Q: What does r2SCAN with a full core hole give for an O atom (neighbours Zn at 2.06 Å (which has 4 O), In at 2.11 Å (5 O), In at 2.15 Å (5 O), In at 2.24 Å (6 O); 2.32 Å from the defect) at an O vacancy (charge +2; the missing O was bonded to 2 In, 1 Ga and 1 Zn; nearest metals In at 2.3 Å, In at 2.3 Å, Zn at 2.5 Å, Ga at 2.9 Å and Ga at 3.2 Å) in am-InGaZnO₄ (remark: such values missed their lab check; a learned potential made the glass)?
A: The O K-edge absorption onset shift relative to the same atom without the defect is -0.19 eV and the ΔE_centroid (O K-edge XAS, relative to the same atom without the defect) is -0.36 eV.